At the LAK on r²SCAN+rVV10 geometries level, MoS$_{2}$ (2H polytype, P63/mmc) containing 5.8×10²⁰ Re atoms per cm³ on 3.12% of its Mo lattice sites (bulk layered crystal, periodic array of neutral dopants, at the undoped r2SCAN+rVV10 lattice, no spin-orbit coupling) (remark: the same calculation in HSE06 missed its lab check) shows a calculated change in the band gap (undoped host with as many electrons in jellium) of -0.001 eV.

According to rev-vdW-DF2, the reaction CF2C(O)O* → CF2* + CO2* on Rh(100) (remark: this method missed its lab check) has an activation barrier from the adsorbed reactant of 0.87 eV.

According to DFT-HSE06, a Sn dopant on a Hf site in HfSiO$_{4}$ [I4$_{1}$/amd, No. 141] (net spin 0 μB at charge 0 and 1 μB at charge -1) (remark: one charge is never the lowest (negative U); such energies were too low in their lab check) has a vertical emission energy if radiative (electron capture at charge 0) of 0.63 eV, a vertical photoionization energy (electron release from charge -1) of 3.45 eV, a vertical emission energy if radiative (hole capture at charge -1) of 3.79 eV and a vertical photoionization energy (hole release from charge 0) of 6.62 eV.

According to DFT-HSE06, interstitial Co in monoclinic As2Se3 [P21/c] (remark: a lower state may be missing; a further charge may be stable; this method missed its lab check) has a highest stable charge of 2 e.

At the r²SCAN+rVV10 level, CF2 adsorbed on fluorinated bixbyite Y2O3(111), with 9.3 F per nm² (coverage 0.52 per nm², intact) (remark: not checked against measurements; one of several forms of this termination; at best metastable, as a reacted form is lower in r2SCAN+rVV10) shows an adsorption energy (negative if bound) of -1.87 eV.

According to rev-vdW-DF2, adsorbed MoO$_{2}$Br on the Si-terminated (110) surface of Mo$_{3}$Si at a preadsorbed Si coverage of 20.7 atoms nm⁻² (1.35 nm² cell) (remark: the surface itself rearranges; the layer rearranges into a lower form than its reference; an adsorbed state may be short-lived; the layer is metastable) has a shortest bond from adsorbate Mo to surface Si of 2.48 Å, a shortest bond from adsorbate O to surface Si of 1.67 Å, a Mo-Br bond length within the adsorbate of 2.54 Å and a longest Mo-O bond length within the adsorbate of 1.97 Å.

At the r²SCAN on HSE06 geometries level, F on O's site next to Mg on Al's site in alpha-Al2O3 [R-3c] (charge -1, spin 1/2, about C1 symmetry, nucleus: O with 4 Al at 1.85 to 1.98 Å, 1.87 Å from the atom with the most spin) (remark: this charge is never the stable one; in a test radical the isotropic part was over 25% off the all-electron value) shows an isotropic ¹⁷O hyperfine coupling a of -99.5 MHz and an axial ¹⁷O hyperfine coupling b (A∥ = a + 2b) of -5.11 MHz.

At the r²SCAN+rVV10 level, a gain peak (mostly the O-H stretch of hydrogen-bonded OH bonded to Si; the higher in wavenumber of 2 such) in the infrared difference spectrum (after less before, reacting groups only, field normal to the surface, 20 cm-1 line width) of the step O-SiMe3* + SiH2(NEt2)2 → O-SiH2(NEt2)* + SiMe3(NEt2) (earlier: SiMe3(NMe2) binds at O-H and loses NMe2 as HNMe2) on α-cristobalite SiO$_{2}$(101) slab bearing 4.9 single silanols (≡Si-OH) per square nanometer of surface (1.6 nm² cell) (remark: not checked against measurements; the product may have lower forms) shows an infrared intensity gained (per cell, as that of one line of the same height) of 20 km/mol.

At the RPBE//r²SCAN+rVV10 level, the reaction AlCl3(g) → AlCl2* + Cl* (dissociative adsorption; AlCl2 goes to the Al adatom and Cl to the Al rest atom) at an adatom and the nearest rest atom (bare Al and bare Al) on AlN (0001) surface, 2×2, Al adatoms, otherwise adsorbate-free (1.00 nm² cell) (remark: r2SCAN+rVV10 missed its lab check on barriers; a barrierless path may exist; a lower path may exist; one fragment hasn't reached its own site; the saddle may be that of another motion) shows an activation barrier (from the adsorbed state) of 0.56 eV and a transition-state energy (relative to the separated reactants) of -1.66 eV.

At the RPBE on rescaled r²SCAN geometries level, cleavage fracture on a (100) plane decorated with B_N substitutional defects in TiN [Fm$\bar{3}$m, No. 225] (2.79 B per nm² or 1 per 4 primitive cells of the plane, neutral cell, cut between atomic planes 2.12 Å apart, with Ti and N outermost on both sides) (remark: not checked against measurements) shows a change in the rigid work of separation per B atom (from the pure crystal's) of 0.24 eV, a peak traction (in rigid separation, estimated at r2SCAN's peak opening) of 26.7 GPa and a relative change in the peak traction (from the pure crystal's, estimated at r2SCAN's peak opening) of -0.9 %.

According to r²SCAN+rVV10//rev-vdW-DF2, the reaction Ru(cymene)(tmm)* → Ru(CH2C(CH)CH2)(cymene)* + H* on Ru(0001) precovered with 7.5 CO per nm² (1.59 nm² cell, cymene: p-cymene, tmm: trimethylenemethane) (remark: the same calculation in rev-vdW-DF2 missed its lab check on clean surfaces' barriers; a lower path may have been missed) has an activation barrier from the adsorbed reactant of 0.32 eV.

At the PBE0-D3(BJ)//ωB97X-D3(BJ) level, the V(C$_{2}$H$_{5}$)Cl$_{3}$···Zn(C$_{2}$H$_{5}$)Cl product complex formed by gas-phase ligand exchange between VCl$_{4}$ and Zn(C$_{2}$H$_{5}$)$_{2}$ (doublet) (remark: not checked against measurements) shows an enthalpy at 298 K relative to the separated reactants of -99.6 kJ/mol.

At the DFT (LDA) level, wurtzite GaN with 2.08% of the anions replaced by P (stress-free, Ga48PN47 cell, single domain) (remark: not checked against measurements) shows an elastic constant C11 of 358 GPa, an elastic constant C12 of 135 GPa, an elastic constant C13 of 98 GPa, an elastic constant C33 of 401 GPa and an elastic constant C44 of 94 GPa.

According to one-shot HSE06 on r²SCAN+rVV10 orbitals and geometries, a freestanding (001)-oriented ZrO$_{2}$ thin film 6 cation layers thick, cut from the ferroelectric orthorhombic Pca2_1 phase (polar axis c, 1×2 cell, with 2 × (OH⁻ added on the positive face and H⁺ added on the negative face), doped with 2 Ga for Zr and 1 O vacancy per 53 Å² cell, dopants in the outermost cation layer at the polarization's positive face) (remark: not checked against measurements; includes a lasting rearrangement of the host) has a solution energy (taking up β-Ga2O3 and giving off monoclinic ZrO2) of 0.169 eV per Ga.

According to spin-polarized r²SCAN+rVV10 on geometries relaxed without spin, a capacitor at V = 0 (film: wurtzite AlN (0001), both electrodes: TiN (111) with Ti termination) (8 cation planes thick, rock-salt TiN strained to fit the film, abrupt single-domain model, with 2/3 N added for each outermost cation at its top interface, polarized away from the top interface) (remark: not checked against measurements; an electrode reconstructed; includes any change in the interface's reconstruction) has an energy change from the stoichiometric interface (relative to N2 at 0 K, uncorrected) of -0.24 eV per N added.

According to DFT-r2SCAN, an O atom (bonded to 1 In and 2 Ga; 3.71 Å from the defect) at an O vacancy (charge +2; the missing O was bonded to 1 In and 2 Ga; nearest metals Ga at 2.1 Å, Ga at 2.3 Å, In at 3.2 Å, In at 3.4 Å and Ga at 3.5 Å) in a-InGaZnO (In:Ga:Zn = 1:2:1) (remark: not checked against measurements; a learned potential made the glass; the structure isn't a minimum in HSE06; includes a lasting rearrangement of the glass; without the cell's charged background, about 0.2 eV higher per unit of positive charge; with the core hole its sign may differ) has an initial-state O 1s binding-energy shift (relative to its element's mean in the defect-free film) of 0.22 eV and an initial-state O 1s binding-energy shift (relative to the same atom without the defect) of -0.26 eV.

At the DFT-r2SCAN level, an In atom (bonded to 5 O; 3.88 Å from the defect) at interstitial H (charge -1; as a hydroxyl; nearest metals Zn at 2.4 Å, In at 2.5 Å, Zn at 2.7 Å, In at 2.9 Å and In at 3.0 Å) in a-InGaZnO (In:Ga:Zn = 2:1:2) (remark: such values missed their lab check, which had only other elements; a learned potential made the glass; it may ionize in a larger cell; metals trap two of the electrons, and in HSE06 such forms are almost never as stable as charge +1) shows a quadrupole coupling C_Q of ¹¹⁵In of 282 MHz and a field-gradient asymmetry η of 0.11.

According to r²SCAN+rVV10, the etch step *RuCl + *Cl → RuCl2(g) (the Ru is an adatom, and takes Cl from the terrace) on RuAl(110) surface carrying 4.0 Cl atoms per nm² on its terrace (1.00 nm² cell) (remark: not checked against measurements; its electronic state is in doubt; r2SCAN+rVV10's magnetism here may be an artefact; the open-shell product is less sure) has an overall barrier (largest rise from any state to a later one, desorption included) of 4.76 eV.

At the DFT-r2SCAN level, an In atom (bonded to 5 O; 3.89 Å from the defect) at an O vacancy with one H 2.5 Å away (charge -1; as H on metal; the missing O was bonded to 3 In and 1 Zn; the metals nearest to the vacant site are In at 1.6 Å, In at 1.8 Å, Zn at 2.7 Å, In at 2.7 Å and In at 3.3 Å) in a-InGaZnO (In:Ga:Zn = 5:1:3) (remark: not checked against measurements; a learned potential made the glass; metals trap two of the electrons, and in HSE06 such forms are almost never as stable as charge +1; without the cell's charged background, about 0.2 eV higher per unit of positive charge; with the core hole its sign may differ) shows an initial-state In 1s binding-energy shift (relative to its element's mean in the defect-free film) of 0.34 eV and an initial-state In 1s binding-energy shift (relative to the same atom without the defect) of -0.07 eV.

At the r²SCAN+rVV10 level, a shorted capacitor of polar (Pca21) Hf0.5Zr0.5O2 (001) between Ta-ended TaN(111) electrodes (8 cation planes thick, ordered alloy, rock-salt TaN strained to fit the film, abrupt single-domain model, polarization counted from cubic fluorite, with 1/2 O added for each outermost cation at its top interface, polarized toward the top interface, at the interface that the polarization points away from) (remark: not checked against measurements; an electrode reconstructed) shows an areal density of contacts from the film's O to the electrode's Ta of 22.7 per nm², a shortest length of contacts from the film's O to the electrode's Ta of 2.12 Å, a mean length of contacts from the film's O to the electrode's Ta of 2.19 Å, an areal density of contacts from the film's Zr to the electrode's Ta of 13.9 per nm², a shortest length of contacts from the film's Zr to the electrode's Ta of 2.92 Å and a mean length of contacts from the film's Zr to the electrode's Ta of 3.46 Å.

At the DFT-HSE06 level, interstitial O near the interface of amorphous ZrO2 on amorphous Al2O3 (3.2 Å into the amorphous ZrO2 from interface 2, bonded to 2 O at charge +2, bonded to 3 Zr at charge -2) (remark: one site in one model) shows a net spin moment (charge state 0) of 0.00 μB, a length of the O atom's shortest bond, to O (charge state 0) of 1.468 Å and an intrinsic atomic orbital (IAO) charge of the O atom (charge state 0) of -0.45 e.

According to BEEF-vdW on rev-vdW-DF2 geometries, an ordered monolayer of the thiol C6H6S (R-SH → RS* + ½ H2, R = phenyl) on bare Cu(110) (4.46 molecules per nm², 2 per cell) (remark: not checked against measurements) has a work function of the uncoated surface of 4.65 eV.

At the RPBE//r²SCAN+rVV10 level, Cl-covered Si(111) at 5.2 Cl atoms/nm², starting from the clean (2×2) reconstruction with adatoms and rest atoms (1.53 nm² cell) (remark: a rebuilt layer, which a real surface needn't reach; r2SCAN+rVV10 missed its lab check on level shifts) shows a shift of the vacuum level from the unmodified surface (against the potential deep in the slab) of 0.65 eV.

According to TASK on r²SCAN geometries, crystalline SiGe (F-43m) containing 6.25 S_Ge impurities per hundred Ge sites (1.5×10²¹ cm⁻³) (ordered alloy, periodic array of neutral dopants, at the undoped r2SCAN lattice, no spin-orbit coupling) (remark: not checked against measurements; its carriers are neither clearly free nor bound) has an energy of the conduction valley at L relative to the band edge (undoped host) of 0.541 eV.

At the r²SCAN+rVV10 on r²SCAN geometries level, amorphous TiO$_{2}$ with one added W atom (charge +4, Fermi level at mid-gap, mean over cells' lowest sites) (remark: not checked against measurements; a learned potential made the glass; charge or spin leaves the guest in some cells) shows a solution energy (against bulk W) of -4.08 eV and a solution energy (against a free W atom) of -12.43 eV.

According to B3LYP-D4/C-PCM with no outer waters, [Ge(H$_{2}$PO$_{4}$)(OH)(H$_{2}$O)] dissolved in water (trigonal pyramidal, singlet, ligand bound by 1 phosphoryl O, protonated at phosphoryl O ×2; ligand, in any protonation state: phosphate) has a highest harmonic wavenumber of 3794 cm-1.

At the DFT-HSE06 level, interstitial H (charge 0; as H on metal; nearest metals In at 1.8 Å, Ga at 3.0 Å, Ga at 3.6 Å, Zn at 3.6 Å and Zn at 4.3 Å) in low-density a-InGaZnO$_{4}$ (ρ = 4.75 g/cm³) (remark: not checked against measurements; a learned potential made the glass; the structure isn't a minimum in HSE06) shows an energy relative to the mean of the two neighbouring charge states (positive if this form is never stable, counting only the hydride at -1) of 2.17 eV.

According to RPBE + transition-state theory with a kT/h prefactor, an O vacancy near the interface of SiO$_{2}$ on the polar faces of GaN (1.1 Å into the amorphous SiO2 from interface 2, the N face, (000-1), of GaN against SiO2, total charge 0, reaction: Si-Si + HF → Si-F + H-Si) (remark: one path at one site in one model; more than one step, with one saddle converged; not checked against measurements) has a log10 of the zero-point-corrected forward rate per second (at 125 °C) of -11.4, a log10 of the zero-point-corrected forward rate per second (at 400 °C) of -1.2, a log10 of the zero-point-corrected reverse rate per second (at 125 °C) of -5.4 and a log10 of the zero-point-corrected reverse rate per second (at 400 °C) of 2.3.

According to RPBE on r²SCAN geometries, Ti-site Be in amorphous Ti$_{47}$N$_{33}$O$_{20}$ (mean over sites) (remark: not checked against measurements; a learned potential made the glass; some hops differ from the host atom's; only 2 sites gave a value; sites were chosen for an easy hop of the host's atom) has a binding energy to a neighbouring Ti vacancy (positive if they attract) of 0.13 eV and an activation energy of the vacancy hop relative to Ti's own (barrier difference less binding) of -0.65 eV.

According to ωB97M-V//ωB97X-D3(BJ), the reactant complex (RC) of MoOCl$_{3}$ + (CH$_{3}$)$_{3}$CNH$_{2}$ → MoO((CH$_{3}$)$_{3}$CNH)Cl$_{2}$ + HCl, a gas-phase protolysis (doublet) (remark: not checked against measurements) has an enthalpy at 298 K relative to the separated reactants of -149.7 kJ/mol.

At the r²SCAN+rVV10 level, initially bare GaN(10-10), after adsorbing 8.1 H per nm² (0.99 nm² cell) shows a mean Bader charge (added H bonded to 1 Ga) of -0.41 e and a mean H-Ga bond length (added H bonded to 1 Ga) of 1.558 Å.

According to LAK ΔSCF on r²SCAN geometries, an O atom (neighbours Ga at 1.83 Å (which has 4 O), Ga at 1.92 Å (4 O), In at 2.36 Å (6 O), Zn at 2.42 Å (5 O)) in a-InGaZnO (In:Ga:Zn = 2:3:1) (defect-free, quenched sample 7) (remark: not checked against measurements; a learned potential made the glass) has a core-level O 1s binding-energy shift (relative to its element's mean in the defect-free film) of 0.42 eV.